{"compound": "hydroxylated α-quartz SiO2(0001) (9.7 geminal silanols/nm²)", "system": "etch step (*O)SiF3 + PF3(g) → *OPF2 + SiF4(g) (PF3 breaking the last Si-O back bond; once the site has reacted with 1 HF), supercell cross-section 1.44 nm²", "method": "transition-state theory on HSE06-D3(BJ)//r2SCAN+rVV10 with a ωB97M-V cluster correction", "remark": "r2SCAN+rVV10 missed its lab check on barriers", "log10 of the rate of crossing the barrier in s⁻¹ (from the gas at 1 Torr, per free site, 25 °C)": -39.8, "log10 of the rate of crossing the barrier in s⁻¹ (from the gas at 1 Torr, per free site, 250 °C)": -23.0, "log10 of the rate of crossing the barrier in s⁻¹ (from the gas at 1 Torr, per free site, 600 °C)": -13.9, "log10 of the rate constant of crossing the barrier in s⁻¹ (from the adsorbed state, 25 °C)": -31.5, "log10 of the rate constant of crossing the barrier in s⁻¹ (from the adsorbed state, 250 °C)": -13.8}
{"compound": "fcc Rh symmetric tilt Σ5 (310)/[001] GB with Nb solute", "system": "Rh substitutional site, 0.6 Å off the boundary plane, 1 solute/0.91 nm²", "method": "r²SCAN", "remark": "this method missed its lab check", "segregation energy from a substitutional site in bulk Rh (negative if bound) [eV]": 0.25}
{"compound": "InGaZnO4 (R3m) with Tl on 6.25% of the Zn sites (7.7×10²⁰ cm⁻³)", "system": "crystal with Ga and Zn in separate layers, periodic array of neutral dopants, at the undoped r2SCAN lattice, no spin-orbit coupling", "method": "r²SCAN", "remark": "not checked against measurements", "calculated band gap of the undoped host [eV]": 1.746}
{"compound": "slab model of the orthorhombic Pca21 Hf0.5Zr0.5O2 (010) surface (free-standing, 6 cation layers)", "system": "polar axis c, Hf and Zr in alternate planes, 2×1 cell, bare, doped with 2 Y for Hf and 1 O vacancy per 53 Å² cell, dopants in the outermost cation layer", "method": "r2SCAN+rVV10", "remark": "not checked against measurements; the k-mesh can miss a band edge", "ionisation energy (face near the dopants) [eV]": 6.41, "ionisation energy (far face) [eV]": 8.08, "electron affinity (face near the dopants) [eV]": 2.55, "electron affinity (far face) [eV]": 4.21, "calculated band gap (counting any surface states) [eV]": 3.9}
{"compound": "bixbyite In2O3", "space_group": "Ia-3", "system": "Mg on In's site next to Sn on In's site, charge 0, on the In site with 6 O at 2.13 to 2.23 Å and the In site with 6 O at 2.18 Å", "method": "r²SCAN", "remark": "such values missed their lab check, which had only other elements", "initial-state In 3d binding-energy shift from the perfect crystal (mean over 2 atoms 2.9 Å from the defect's centre) [eV]": 0.01, "initial-state In 3d binding-energy shift from the perfect crystal (one atom 3.9 Å from the defect's centre) [eV]": -0.13, "initial-state In 3d binding-energy shift from the perfect crystal (one atom 4.5 Å from the defect's centre) [eV]": -0.16}
{"compound": "amorphous In-Ga-Zn-O (In:Ga:Zn = 3:2:1)", "system": "O atom (neighbours Ga at 1.87 Å (which has 4 O), Zn at 1.95 Å (4 O), In at 2.07 Å (4 O); 3.2 Å from the defect) at an O vacancy (charge +2; the missing O was bonded to 1 In and 2 Ga; nearest metals In at 1.9 Å, Ga at 2.2 Å, Ga at 2.7 Å, Ga at 3.4 Å and Ga at 3.5 Å)", "method": "r2SCAN with a full core hole", "remark": "such values missed their lab check; a learned potential made the glass; includes a lasting rearrangement of the glass", "shift of the onset of the O K-edge absorption (relative to the same atom without the defect) [eV]": 0.84, "shift of the centroid of the O K-edge absorption (relative to the same atom without the defect) [eV]": -0.38}
{"compound": "bilayer of GaSe-type Ga2SSe (Se-Ga-Ga-S from the bottom) on ZrS2 in AbC AbbA stacking", "system": "stacking written from the bottom layer up, anion sites capitalized, lattice mismatch fully accommodated by strain", "method": "LDA", "remark": "not checked against measurements", "interlayer spacing between the facing atomic planes [Å]": 2.879, "electrostatic potential step (vacuum above minus below) [mV]": -63.1, "interlayer shear mode of rigid layers [cm-1]": 20.0, "interlayer breathing mode of rigid layers [cm-1]": 36.8}
{"compound": "bare Si0.5Ge0.5(100), with buckled dimers (p(2×2))", "system": "surface Si atom (bonded to Si and 2 Ge, and to O of the adsorbate; 0.6 Å below the adsorbate-free surface's top heavy atom) beside intact adsorbed O2, coverage 0.82 per nm²", "method": "PBEsol ΔSCF on r2SCAN+rVV10 geometries", "remark": "one random arrangement of the alloy; at best metastable, as a reacted form is lower", "core-level Si 2p3/2 binding energy (from the vacuum level of the adsorbate-free surface, calibrated to one measured line) [eV]": 104.59, "core-level Si 2p3/2 binding-energy shift (relative to the substrate's own line) [eV]": 0.30}
{"compound": "extra oxygen atom in an interstitial position near the boundary between HfO2 (amorphous) and MoS2 (monolayer)", "system": "0.1 Å into the monolayer MoS2 from interface 2, bonded to 3 Hf at charge +2, bonded to 3 Hf at charge -2", "method": "TASK", "remark": "one site in one model; one charge is only metastable; includes a wider rearrangement of the stack; the defect moves or rebonds away from this site; its depth differs with its charge; the same calculation in HSE06 missed its lab check", "transition level above valence band of monolayer MoS2 (0/-1) [eV]": 2.71, "transition level above valence band of monolayer MoS2 (0/-2) [eV]": 1.88}
{"compound": "a-Ga-Zn-O (cation ratio Ga:Zn = 1:5)", "system": "O atom (bonded to 4 Zn; 2.61 Å from the defect) at interstitial H (charge -1; as H on metal; nearest metals Zn at 1.6 Å, Zn at 1.8 Å, Zn at 3.1 Å, Zn at 3.2 Å and Ga at 3.3 Å)", "method": "LAK on r2SCAN geometries", "remark": "such values missed their lab check; a learned potential made the glass; usually not the lowest form at this charge", "quadrupole coupling C_Q of ¹⁷O [MHz]": -1.82}
{"compound": "2H-MoS2", "space_group": "P63/mmc", "system": "Re on Mo's site next to a vacancy of Mo, 2H polytype, at the measured lattice, charge -1, atom: Re with 6 S at 2.36 to 2.39 Å, part of the defect", "method": "r2SCAN ΔSCF", "remark": "such values missed their lab check, which had only other elements; the frozen core may make Re's shifts too large", "core-level Re 4f binding-energy shift (relative to Re on Mo's site at charge +1) [eV]": -1.42, "initial-state part of the Re 4f shift (relative to Re on Mo's site at charge +1) [eV]": -1.36, "final-state (screening) part of the Re 4f shift (relative to Re on Mo's site at charge +1) [eV]": -0.06}
{"compound": "ZrSi2", "space_group": "Cmcm", "system": "antisite disorder, long-range order parameter 0.76, where 1 is ordered and 0 random", "method": "r2SCAN on PBEsol geometries", "remark": "the lattice partly rebuilt itself on relaxing", "density of states at the Fermi level [states/(eV atom)]": 0.29, "energy above the perfect crystal [eV/atom]": 0.232}